RPBE//r2SCAN+rVV10 run on non-crystalline AlOF, reaction Al(OCH3)2* + F* + CH3OH(g) → Al(OCH3)3* + HF(g) at a top Al atom (originally bonded to 4 F and 2 O), 1.39 nm² supercell with the surface rebuilt (remark: not checked against measurements; one site of one small amorphous model) finished: ΔE_rxn for the ligand-uptake step = 0.71 eV
transition-state theory on r2SCAN-D4//PBE0-D3(BJ) with Lindemann falloff run on gas-phase reaction AlH2(MeCp) → AlH + MeCpH, MeCpH: 1-methylcyclopentadiene (remark: the same calculation in ωB97M-V missed its lab check on main-group rates; the saddle lies below the separated products; a bond opens before this saddle, over an unknown barrier) finished: log10 of the upper limit to the rate constant in s⁻¹ at 300 °C in 100 Pa of N2 = -5.4
B2GP-PLYP-D3(BJ)//ωB97X-D3(BJ) run on gas-phase dissociation nBuOH → CH3CH2CH2CH2O + H, parent molecule: 1-butanol (remark: not checked against measurements) finished: BDE(0 K) = 4.31 eV
rev-vdW-DF2 run on OH-terminated α-cristobalite SiO2(101) with 4.9 single Si-OH groups per nm², band of the antisymmetric Mo-Cl stretch of Cl bonded to Mo (the lower in wavenumber of 2 such; one mode per cell) at the reacting site before the step O-MoCl4* + NH3 → O-MoCl3(NH2)* + HCl (earlier: MoCl5 binds at O-H and loses Cl as HCl), lateral cell size 1.6 nm² finished: average interatomic distance in the bonds that stretch = 2.298 Å